DFT results

1. Fr₂ZrW₃O₁₂ (space group #5), point defect V_O, 4c site (0.13, 0.69, 0.69): r2SCAN with HSE06 band edges (remark: further charges may be stable) unpaired electrons (charge +2) 0.00, unpaired electrons (charge +1) 1
2. Tl2Pb(SeO4)2 (space group R-3m), (10-11) surface, ending in half a plane of Pb over Tl: r2SCAN+rVV10 outer atoms move out from slab middle (Pb) -0.56 Å
3. ordered HgGe₀.₅Si₀.₅P₂ (001) surface (space group #82), terminated by half a plane of P over HgSi, from the bulk band edges: r2SCAN electron affinity 4.42 eV
4. magnesium germanium arsenide (MgGeAs₂) (space group #122), self-trapped electron polaron: r2SCAN (remark: no self-trapped carrier was found) trapping energy 0.00 eV
5. zinc-blende GaP (space group F-43m), N on P's site next to Si on Ga's site: HSE06 (remark: shallow levels aren't counted) highest stable charge 1 e, lowest stable charge -1 e
6. diamond-cubic germanium (111) surface, terminated by Ge over Ge: r2SCAN outer atoms move out from slab middle (Ge) -0.03 Å
7. alpha-NaFeO2-type SrHfN2 (space group R-3m), Li on Sr's site, in the growth that favours it most: r2SCAN with HSE06 band edges formation energy with Fermi level in mid gap 0.79 eV
8. Tl₃Ni₂F₇ (space group #65): r2SCAN+U+rVV10 computed layer band gap 3.90 eV, computed layer least direct gap 3.94 eV, computed layer band gap with spin-orbit coupling 3.79 eV
9. karrooite (MgTi2O5) (space group Cmcm), O vacancy, site 8f at 0 0.05 0.11, in the growth that favours it most: r2SCAN with HSE06 band edges (remark: further charges may be stable) formation energy with Fermi level at valence band top (charge +2) -5.64 eV, formation energy with Fermi level at valence band top (charge +1) -1.94 eV, formation energy with Fermi level at valence band top (charge 0) 2.06 eV
10. 8H-SiC (space group P63mc), (11-20) surface, ending in SiC over SiC, from the bulk band edges: HSE06 ionization potential 6.51 eV [measured: SiC (phase not stated): ionisation energy = 6.5 eV (approximate value)]
11. Ca3Ag2Al7 (space group R-3m), (0001) surface, ending in Ca over 3 Al: r2SCAN work function 1.66 eV
12. CaF2 (space group Pnma), (100) surface, ending in F over F and 2 Ca, from the bulk band edges: HSE06 electron affinity -0.22 eV
13. rock-salt ZrN (space group Fm-3m), dilute Sn solute: r2SCAN (remark: it replaces Zr; with a chemical potential of -2.72 eV for the replaced atom) heat of solution from its element 3.51 eV
14. Cs₂Ni₃S₄ (space group #194), point defect V_S, at (0, 0, 0.15), Wyckoff 4e, for the growth condition that minimizes the defect's E_f: r2SCAN+rVV10 with HSE06 band edges formation energy with Fermi level in mid gap 1.15 eV
15. potassium bicarbonate (KHCO₃) (space group #14): HSE06 computed layer band gap 6.17 eV
16. AgZn3InS5 (space group P1), Zn vacancy, site 1a at 0.5 0.34 0.01: HSE06 (remark: further charges may be stable) transition level above valence band (+2/0) 0.26 eV, transition level below conduction band (+2/0) 2.15 eV, transition level above valence band (0/-2) 0.86 eV, transition level below conduction band (0/-2) 1.55 eV
17. perovskite praseodymium gallate (100) surface, terminated by 2 O over Pr, from the bulk band edges: r2SCAN (remark: 4f levels left out) ionization potential 6.88 eV
18. Bi4In2S9 (space group P-3c1), (0001) surface, ending in Bi over 3 S and In, from the bulk band edges: HSE06 electron affinity 3.65 eV
19. thorium nitride bromide (ThNBr) (space group #129), point defect Se_Br: r2SCAN+rVV10 with HSE06 band edges (remark: further charges may be stable) transition level above valence band (0/-1) 0.83 eV, transition level below conduction band (0/-1) 2.80 eV
20. SrSi7N10 (space group Pc), Al on Si's site, site 2a at 0.1 0.38 0.36: HSE06 (remark: further charges may be stable) transition level above valence band (0/-1) 0.94 eV, transition level below conduction band (0/-1) 4.38 eV
21. Cd2GeSiP4 (space group I-4), Al on Ge's site, in the growth that favours it most: r2SCAN with HSE06 band edges formation energy with Fermi level at valence band top (charge +1) 1.11 eV, formation energy with Fermi level at valence band top (charge 0) 1.03 eV, formation energy with Fermi level at valence band top (charge -1) 1.06 eV
22. wurtzite GaN (space group P63mc), C on Ga's site next to Sc on Ga's site: r2SCAN lowest energy found relative to the nearest pair (charge +1, 4.5 Å apart) 0.45 eV
23. CdZn3Se4 (space group P-43m), Se migration by the interstitial mechanism, path: the easiest: r2SCAN on a learned potential's paths migration barrier 0.12 eV
24. BaMnSbF (101) surface (space group #129), terminated by Sb over MnF, from the bulk band edges: r2SCAN+rVV10 ionization potential 4.42 eV
25. K4CdCl6 (space group R-3c), (01-12) surface, ending in half a plane of K over Cl, from the bulk band edges: HSE06 electron affinity 0.39 eV
26. CsHoCdTe₃ (space group #63), point defect Mn_Ho: DD-RSH-CAM (remark: 4f levels left out) transition level above valence band (0/-1) 0.32 eV, transition level below conduction band (0/-1) 2.22 eV
27. rhombohedral bismuth triiodide, point defect Te_I: r2SCAN+rVV10 with HSE06 band edges unpaired electrons (charge +3) 0.00, unpaired electrons (charge +1) 0.00, unpaired electrons (charge 0) 1, unpaired electrons (charge -1) 0.00
28. barium hexafluorogermanate (BaGeF₆) (space group #166), point defect V_F: r2SCAN with HSE06 band edges unpaired electrons (charge +1) 0.00, unpaired electrons (charge 0) 1, unpaired electrons (charge -1) 0.00
29. Cs2UO2(P2O7) (space group Pmmn), Cs vacancy, site 4f at 0.57 0.25 0.49: HSE06 (remark: further charges may be stable) transition level above valence band (0/-1) 0.67 eV, transition level below conduction band (0/-1) 3.68 eV
30. C₂₀H₁₄O₂ (space group #2), point defect F_O, atomic chemical potentials pinned by the products of host decomposition: r2SCAN+rVV10 with HSE06 band edges (remark: further charges may be stable) formation energy with Fermi level at valence band top (charge +1) -0.49 eV, formation energy with Fermi level at valence band top (charge 0) 0.86 eV, formation energy with Fermi level at valence band top (charge -1) 5.08 eV
31. hexagonal gallium(III) sulfide (space group #169), point defect V_S, site 6a: 0.0 0.35 0.87: r2SCAN with HSE06 band edges (remark: further charges may be stable) zero phonon line (electron capture at charge +2) 1.51 eV, relaxation energy (electron capture at charge +2) 1.12 eV, mean phonon energy (electron capture at charge +2) 15 meV, lower bound on the Huang Rhys factor (electron capture at charge +2) 75.8, classical barrier to nonradiative capture (electron capture at charge +2) 0.03 eV
32. Ti₅CuSb₂ (110) surface (space group #140), terminated by half a plane of Ti₂Sb₂ over 2 Ti: r2SCAN tensile surface stress averaged over directions 2.4 N/m